First-principles data

Formula, Space group, Case, Functional, Remark, Result
PdRuAs, F-43m, "substitutional germanium impurity at the arsenic site, 1 in 16", OFR2, -, density of states N(E) averaged over approximately EF ± 0.4 eV 0.534 states/eV per atom
Al2Ga4As5Sb, P1, "neutral vacancy on the arsenic sublattice (site 1 of 5), 24-atom cell, from the pure elements", HSE06, doubtful: it includes the strain energy of another functional's geometry, E_f 3.32 eV
InAg3Mg2, P-3m1, -, PET-MAD-S 1.6 (machine-learned potential), -, cell volume per atom 18.5 Å3/atom
pyrochlore Ta2Ca2O7, -, -, DD-PBE0, -, calculated maximum gap around the Fermi energy 4.211 eV; calculated energy gap between occupied and unoccupied states 4.211 eV
IrRu, Pmma, -, LDA, -, density of states N(E) averaged over approximately EF ± 0.2 eV 0.918 states/eV per atom; ⟨vF⟩ 4.948 10⁵ m/s
Sn2CdBeAs4, I-42m, "substitutional lithium impurity at the beryllium site, 1 in 5", r²SCAN+D3(BJ), -, substitutional energy 0.37 eV
Ga2NAs, Pm, "neutral vacancy on the arsenic sublattice (site 3 of 3), 24-atom cell, from the pure elements", r2SCAN, -, E_f 1.80 eV
NiCaSi3, I4mm, "neutral vacancy on the silicon sublattice (5-fold site), 25-atom cell, from the pure elements", HSE06, doubtful: it includes the strain energy of another functional's geometry, E_f 1.02 eV
ZrCaAs2O8, C2/m, -, MACE-MPA-0 (machine-learned potential), -, θD^el 412.9 K
SnIn2SrO6, R3, "substitutional rubidium impurity at the strontium site, 1 in 4", mBEEF, -, net μ_spin per cell 0.999 μB; maximum atom-resolved spin moment 0.149 μB
SrHOCl, P63mc, "(11-20) slab, 8.2 Å film", AM05, doubtful: it includes the strain energy of another functional's geometry, surface energy 0.48 J/m^2
In2PAs, Pmc21, "(010) slab, 14.6 Å film", HSE06, -, calculated bandgap 1.29 eV